Computed values

Within transition-state theory on rev-vdW-DF2//r2SCAN+rVV10, the ligand transfer F* + Al(CH3)3 → CH3* + AlF(CH3)2, which hands CH3 to a top La atom (originally bonded to 9 F; already with 2 CH3 in place of as many F) on LaF3 (0001) surface (1.33 nm² cell) (remark: r2SCAN+rVV10 missed its lab check on barriers; a higher saddle may lie on the way; the barrier may be largely the molecule's release from another site; the products lie above the transition state) is found to have a base-10 logarithm of the forward rate per unoccupied site in s⁻¹, from the gas at 1 Torr, 250 °C of -6.1, a base-10 logarithm of the forward rate per unoccupied site in s⁻¹, from the gas at 1 Torr, 350 °C of -5.3, a log10 k (k in s⁻¹) at 150 °C, starting from the adsorbed state of -8.1, a log10 k (k in s⁻¹) at 250 °C, starting from the adsorbed state of -4.2 and a log10 k (k in s⁻¹) at 350 °C, starting from the adsorbed state of -1.6.
The etch step Cl2(g) → Cl (on a further Ge) + Cl (on the site's own Ge and its neighbour Ge), with the surface's Ge-Ge and Ge-Ge parted (the first reaction of Cl2 near the Ge-Ge back bond of (*Ge)(*GeH)2GeCl) on (110) surface of germanium with one H atop every top-layer Ge atom (1.36 nm² cell) was studied in transition-state theory on RPBE//r2SCAN+rVV10 (remark: r2SCAN+rVV10 missed its lab check on barriers; another bond may react more easily), where its base-10 logarithm of the forward rate per unoccupied site in s⁻¹, from the gas at 1 Torr, 25 °C equals -10.2, its base-10 logarithm of the forward rate per unoccupied site in s⁻¹, from the gas at 1 Torr, 250 °C equals -4.6 and its base-10 logarithm of the forward rate per unoccupied site in s⁻¹, from the gas at 1 Torr, 600 °C equals -1.5.
Within transition-state theory on HSE06-D3(BJ)//r2SCAN+rVV10, the reaction Ga(CH3)3(g) → Ga(CH3)2* + CH3* (dissociative adsorption; Ga(CH3)2 goes to the Sb atom and CH3 to the Ga atom) at two bonded surface atoms (bare Ga and bare Sb) on clean (110)-oriented GaAs surface (1.35 nm² cell) (remark: r2SCAN+rVV10 missed its lab check on barriers) is found to have a log10 of the rate in s⁻¹ per unoccupied site for gas-phase reactant at 1 Torr crossing the barrier at 550 °C of 3.8, a log10 of the rate in s⁻¹ per unoccupied site for gas-phase reactant at 1 Torr crossing the barrier at 700 °C of 3.2, a log10 k (s⁻¹) for barrier crossing from the adsorbed state, 400 °C of 10.7, a log10 k (s⁻¹) for barrier crossing from the adsorbed state, 550 °C of 11.0 and a log10 k (s⁻¹) for barrier crossing from the adsorbed state, 700 °C of 11.3.
Within transition-state theory on RPBE//r2SCAN+rVV10, the ligand transfer F* + NbCl5 → Cl* + NbFCl4, which hands Cl to a top Li atom (originally bonded to 5 F) on LiF(100) (1.18 nm² cell) (remark: r2SCAN+rVV10 missed its lab check on barriers; a higher saddle may lie on the way; a lower path may exist; this method's largest rise lies between other states) is found to have a base-10 logarithm of the forward rate per unoccupied site in s⁻¹, from the gas at 1 Torr, 150 °C of -4.9, a base-10 logarithm of the forward rate per unoccupied site in s⁻¹, from the gas at 1 Torr, 250 °C of -3.8 and a base-10 logarithm of the forward rate per unoccupied site in s⁻¹, from the gas at 1 Torr, 350 °C of -3.1.
The reaction O-AlMe(OiPr)* + H2O2 → O-Al(OMe)(OiPr)* + H2O (oxidant's insertion; following O-H* + AlMe2(OiPr) → O-AlMe(OiPr)* + CH4; the grafted Al is bonded to one O and one OH of the surface) on hydroxylated alpha-Al2O3 (0001) surface with 15.3 bridging OH groups per square nanometre (1.37 nm² cell) was studied in transition-state theory on ωB97M-V//r2SCAN+rVV10 (remark: not checked against measurements; its electronic state is in doubt), where its log10 of the rate in s⁻¹ per unoccupied site for gas-phase reactant at 1 Torr crossing the barrier at 200 °C equals -2.5, its log10 of the rate in s⁻¹ per unoccupied site for gas-phase reactant at 1 Torr crossing the barrier at 300 °C equals -1.8, its log10 of the rate in s⁻¹ per unoccupied site for gas-phase reactant at 1 Torr crossing the barrier at 400 °C equals -1.4, its log10 k (s⁻¹) for barrier crossing from the adsorbed state, 100 °C equals -3.6, its log10 k (s⁻¹) for barrier crossing from the adsorbed state, 200 °C equals -0.2 and its log10 k (s⁻¹) for barrier crossing from the adsorbed state, 300 °C equals 2.0.
The reaction Si-O-H* + InMe3 → Si-O-InMe2* + CH4 (next cycle's ligand exchange; following O-H* + SiCl4 → O-SiCl3* + HCl and then O-SiCl3* + H2O → O-SiCl2(OH)* + HCl and then O-SiCl2(OH)* + H2O → O-SiCl(OH)2* + HCl and then O-SiCl(OH)2* + H2O → O-Si(OH)3* + HCl; the grafted Si is bonded to one O of the surface) on (101)-oriented alpha-cristobalite SiO2 with a silanol number of 4.9 OH/nm2 (all single silanols) (1.63 nm² cell) was studied in transition-state theory on HSE06-D3(BJ)//r2SCAN+rVV10 (remark: r2SCAN+rVV10 missed its lab check on barriers), where its log10 of the gas-surface reaction rate per available site (s⁻¹) at a reactant partial pressure of 1 Torr and 100 °C equals 4.1, its log10 of the gas-surface reaction rate per available site (s⁻¹) at a reactant partial pressure of 1 Torr and 200 °C equals 3.4, its log10 of the gas-surface reaction rate per available site (s⁻¹) at a reactant partial pressure of 1 Torr and 300 °C equals 2.9, its log10 of the gas-surface reaction rate per available site (s⁻¹) at a reactant partial pressure of 1 Torr and 400 °C equals 2.7, its log10 k for the surface reaction of the adsorbed reactant (k in s⁻¹, 100 °C) equals 4.9 and its log10 k for the surface reaction of the adsorbed reactant (k in s⁻¹, 200 °C) equals 6.5.
Within transition-state theory on HSE06-D3(BJ)//r2SCAN+rVV10, the reaction N-Ta(NtBu)(NEt2)2* + N2H4 → N-Ta(NtBu)(NEt2)(NHNH2)* + HNEt2 (co-reactant's ligand exchange; following N-H* + Ta(NtBu)(NEt2)3 → N-Ta(NtBu)(NEt2)2* + HNEt2; the grafted Ta is bonded to one NH of the surface) on β-phase Si3N4(0001) at coverages of 6.0 NH2 nm⁻² and 6.0 NH nm⁻² (1.50 nm² cell) (remark: r2SCAN+rVV10 missed its lab check on barriers; a higher saddle may lie on the way) is found to have a log10 of the gas-surface reaction rate per available site (s⁻¹) at a reactant partial pressure of 1 Torr and 100 °C of -6.3, a log10 of the gas-surface reaction rate per available site (s⁻¹) at a reactant partial pressure of 1 Torr and 200 °C of -4.8, a log10 of the gas-surface reaction rate per available site (s⁻¹) at a reactant partial pressure of 1 Torr and 300 °C of -3.8, a log10 of the gas-surface reaction rate per available site (s⁻¹) at a reactant partial pressure of 1 Torr and 400 °C of -3.0, a log10 k for the surface reaction of the adsorbed reactant (k in s⁻¹, 100 °C) of -1.3 and a log10 k for the surface reaction of the adsorbed reactant (k in s⁻¹, 200 °C) of 1.4.
Within transition-state theory on HSE06-D3(BJ)//r2SCAN+rVV10, the reaction O-H* + TiCl4 → O-TiCl3* + HCl (first ligand exchange) on GaN (0001) terminated by OH on 75% of the top Ga sites and H2O on the other 25% (1.05 nm² cell) (remark: r2SCAN+rVV10 missed its lab check on barriers; a higher saddle may lie on the way; other bonds change too; the polar slab has an unscreened field; the saddle may be that of another motion) is found to have a log10 of the rate in s⁻¹ per unoccupied site for gas-phase reactant at 1 Torr crossing the barrier at 400 °C of 2.5, a log10 k (s⁻¹) for barrier crossing from the adsorbed state, 100 °C of -6.3, a log10 k (s⁻¹) for barrier crossing from the adsorbed state, 200 °C of -2.1, a log10 k (s⁻¹) for barrier crossing from the adsorbed state, 300 °C of 0.7 and a log10 k (s⁻¹) for barrier crossing from the adsorbed state, 400 °C of 2.7.
The ligand transfer F* + BBr3 → Br* + BFBr2, which hands Br to a top Hf atom (originally bonded to 6 F) on HfF4 in amorphous form (1.39 nm² cell) was studied in transition-state theory on rev-vdW-DF2//r2SCAN+rVV10 (remark: r2SCAN+rVV10 missed its lab check on barriers; one site of one small amorphous model), where its base-10 logarithm of the forward rate per unoccupied site in s⁻¹, from the gas at 1 Torr, 150 °C equals 1.9, its base-10 logarithm of the forward rate per unoccupied site in s⁻¹, from the gas at 1 Torr, 250 °C equals 1.6 and its base-10 logarithm of the forward rate per unoccupied site in s⁻¹, from the gas at 1 Torr, 350 °C equals 1.4.
Within transition-state theory on r2SCAN+rVV10, the etch step (*Ge)(*Si)(*SiH)GeH + H2O(g) → (*Ge)(*Si)GeH(OH) + *SiH2 (H2O breaking the Ge-Si dimer bond) on Si0.5Ge0.5(100)-(2×1), with one H on each dimer atom (at the Ge that starts bonded to H at 1.54, Si at 2.40, Si at 2.46 and Ge at 2.44 Å, whose 2.46 Å bond breaks, 1.22 nm² cell) (remark: this method missed its lab check on barriers; one random arrangement of the alloy) is found to have a log10 of the forward rate per vacant site (s⁻¹) from the gas at a reactant partial pressure of 1 Torr and 25 °C of -18.9, a log10 of the forward rate per vacant site (s⁻¹) from the gas at a reactant partial pressure of 1 Torr and 250 °C of -9.5, a log10 of the forward rate per vacant site (s⁻¹) from the gas at a reactant partial pressure of 1 Torr and 600 °C of -4.3, a log₁₀ of the surface reaction rate constant k (s⁻¹) from the adsorbed state at 25 °C of -13.2 and a log₁₀ of the surface reaction rate constant k (s⁻¹) from the adsorbed state at 250 °C of -2.4.
Within transition-state theory on RPBE//r2SCAN+rVV10, the reaction NH3 → NH2* + H* (dissociative adsorption) on clean (111) surface of Au (1.16 nm² cell) (remark: r2SCAN+rVV10 missed its lab check on barriers) is found to have a log10 of the rate in s⁻¹ per unoccupied site for gas-phase reactant at 1 Torr crossing the barrier at 100 °C of -24.9, a log10 of the rate in s⁻¹ per unoccupied site for gas-phase reactant at 1 Torr crossing the barrier at 200 °C of -19.1, a log10 of the rate in s⁻¹ per unoccupied site for gas-phase reactant at 1 Torr crossing the barrier at 300 °C of -15.2 and a log10 of the rate in s⁻¹ per unoccupied site for gas-phase reactant at 1 Torr crossing the barrier at 400 °C of -12.5.
Within transition-state theory on rev-vdW-DF2//r2SCAN+rVV10, the reaction Zn(CH3)2(g) → ZnCH3* + CH3* (dissociative adsorption; ZnCH3 goes to the Sb atom and CH3 to the In atom) at two bonded surface atoms (bare In and bare Sb) on clean (110)-oriented InSb surface (1.80 nm² cell) (remark: r2SCAN+rVV10 missed its lab check on barriers; a lower path may exist) is found to have a log10 of the rate in s⁻¹ per unoccupied site for gas-phase reactant at 1 Torr crossing the barrier at 300 °C of 0.3, a log10 of the rate in s⁻¹ per unoccupied site for gas-phase reactant at 1 Torr crossing the barrier at 400 °C of 0.6, a log10 of the rate in s⁻¹ per unoccupied site for gas-phase reactant at 1 Torr crossing the barrier at 500 °C of 0.8, a log10 k (s⁻¹) for barrier crossing from the adsorbed state, 300 °C of 7.2, a log10 k (s⁻¹) for barrier crossing from the adsorbed state, 400 °C of 8.0 and a log10 k (s⁻¹) for barrier crossing from the adsorbed state, 500 °C of 8.6.
The etch step H2O2(g) → H2O (near the surface, with no covalent bond to it) + O (on a further C and a further H), with the surface's C-H parted (the first reaction of H2O2 near the C-C dimer bond of (*C)2(*CH)CH) on H-terminated diamond(100)-(2×1) with one H per dimer atom (1.01 nm² cell) was studied in transition-state theory on ωB97M-V//r2SCAN+rVV10 (remark: r2SCAN+rVV10 missed its lab check on barriers; another bond may react more easily), where its base-10 logarithm of the forward rate per unoccupied site in s⁻¹, from the gas at 1 Torr, 25 °C equals -27.1, its base-10 logarithm of the forward rate per unoccupied site in s⁻¹, from the gas at 1 Torr, 250 °C equals -14.0, its base-10 logarithm of the forward rate per unoccupied site in s⁻¹, from the gas at 1 Torr, 600 °C equals -6.7, its log10 k (k in s⁻¹) at 25 °C, starting from the adsorbed state equals -20.3 and its log10 k (k in s⁻¹) at 250 °C, starting from the adsorbed state equals -6.2.
The reaction H2 → H* + H* (dissociative adsorption) on bare cubic TaN(100), distorted (1.54 nm² cell) was studied in transition-state theory on r2SCAN+rVV10 (remark: this method missed its lab check on barriers; its electronic state is in doubt; other bonds change too; the ideal slab's distortion is peculiar to this cell), where its log10 of the rate in s⁻¹ per unoccupied site for gas-phase reactant at 1 Torr crossing the barrier at 100 °C equals 2.2, its log10 of the rate in s⁻¹ per unoccupied site for gas-phase reactant at 1 Torr crossing the barrier at 200 °C equals 2.5, its log10 of the rate in s⁻¹ per unoccupied site for gas-phase reactant at 1 Torr crossing the barrier at 300 °C equals 2.7 and its log10 of the rate in s⁻¹ per unoccupied site for gas-phase reactant at 1 Torr crossing the barrier at 400 °C equals 2.8.
The etch step CH3F(g) → CH3 (on 1 Ru) + F (on 1 Ru) (CH3F breaking its C-F bond) on clean RuO2(110) slab (1.18 nm² cell) was studied in transition-state theory on r2SCAN+rVV10 (remark: not checked against measurements; r2SCAN+rVV10's magnetism here may be an artefact), where its base-10 logarithm of the forward rate per unoccupied site in s⁻¹, from the gas at 1 Torr, 250 °C equals -1.6, its base-10 logarithm of the forward rate per unoccupied site in s⁻¹, from the gas at 1 Torr, 600 °C equals 0.4, its log10 k (k in s⁻¹) at 25 °C, starting from the adsorbed state equals -8.6, its log10 k (k in s⁻¹) at 250 °C, starting from the adsorbed state equals 0.8 and its log10 k (k in s⁻¹) at 600 °C, starting from the adsorbed state equals 5.9.
The reaction SnCl2(g) + H* → SnHCl2* (insertion in a surface bond) at a surface Sn atom next to Ge on H-terminated Ge(001)-(2×1) (2.56 nm² cell) was studied in transition-state theory on HSE06-D3(BJ)//r2SCAN+rVV10 with a ωB97M-V cluster correction (remark: not checked against measurements), where its log10 of the rate in s⁻¹ per unoccupied site for gas-phase reactant at 1 Torr crossing the barrier at 300 °C equals -3.8, its log10 of the rate in s⁻¹ per unoccupied site for gas-phase reactant at 1 Torr crossing the barrier at 400 °C equals -3.0, its log10 of the rate in s⁻¹ per unoccupied site for gas-phase reactant at 1 Torr crossing the barrier at 500 °C equals -2.4, its log10 k (s⁻¹) for barrier crossing from the adsorbed state, 300 °C equals 1.0, its log10 k (s⁻¹) for barrier crossing from the adsorbed state, 400 °C equals 2.7 and its log10 k (s⁻¹) for barrier crossing from the adsorbed state, 500 °C equals 4.0.